DFT results

When the uncharged aqueous species [Zn(C5H7NO4)(H2O)3] (trigonal bipyramidal, singlet, ligand bound by 1 amine N and 1 carboxyl O; ligand, in any protonation state: L-glutamate) is calculated with ωB97M-V/SMD//B3LYP-D4 with no outer waters, the HOMO level is -9.786 eV, the LUMO energy level (E_LUMO, potentially a diffuse state) is 0.432 eV, the solvation energy from a continuum solvent model is -363.7 kJ/mol and the molecular dipole moment is 31.36 D. We ran ωB97M-V/SMD//B3LYP-D4 with no outer waters on the uncharged aqueous species [Cd(CH2N5)2(H2O)4] (distorted octahedral, singlet, ligand bound by 2 ring N; ligand, in any protonation state: 5-aminotetrazolate) and found that its HOMO level is -8.760 eV, its LUMO energy level (E_LUMO, potentially a diffuse state) is 0.678 eV, its solvation energy from a continuum solvent model is -153.9 kJ/mol and its molecular dipole moment is 8.62 D. When aqueous [Ru(C6H18N4)(H2O)2]³⁺ (octahedral, doublet, ligand bound by 4 amine N; ligand, in any protonation state: triethylenetetramine) is calculated with ωB97M-V/SMD//B3LYP-D4 with no outer waters, the HOMO level is -10.198 eV, the LUMO energy level (E_LUMO, potentially a diffuse state) is -1.375 eV, the solvation energy from a continuum solvent model is -1698.4 kJ/mol and the dipole moment about the center of mass is 3.31 D. When the uncharged aqueous species [MoO(NO3)(OH)2(H2O)2] (distorted octahedral, doublet, ligand bound by 1 O; ligand, in any protonation state: nitrate) is calculated with ωB97M-V/SMD//B3LYP-D4 with no outer waters, the HOMO level is -9.382 eV, the LUMO energy level (E_LUMO, potentially a diffuse state) is -0.420 eV, the solvation energy from a continuum solvent model is -179.4 kJ/mol and the molecular dipole moment is 15.44 D. When [Zn(C6H18N4)(H2O)2]2+ (solvent: water) (distorted octahedral, singlet, ligand bound by 4 amine N; ligand, in any protonation state: triethylenetetramine) is calculated with ωB97M-V/SMD//B3LYP-D4 with no outer waters, the HOMO level is -9.505 eV, the LUMO energy level (E_LUMO, potentially a diffuse state) is 0.502 eV, the solvation energy from a continuum solvent model is -767.7 kJ/mol and the dipole moment about the center of mass is 5.07 D. When the [Fe(C6H19N4)(OH)(H2O)2]³⁺ complex in water (distorted octahedral, sextet, ligand bound by 3 amine N, protonated at amine N; ligand, in any protonation state: triethylenetetramine) is calculated with ωB97M-V/SMD//B3LYP-D4 with no outer waters, the HOMO level is -9.826 eV, the LUMO energy level (E_LUMO, potentially a diffuse state) is -1.314 eV, the solvation energy from a continuum solvent model is -1649.7 kJ/mol and the dipole moment about the center of mass is 8.80 D.